Simulation summary

## Mg2BeSi3P6 [I-42d], (110) surface
r2SCAN results
VBM depth below vacuum: 5.63 eV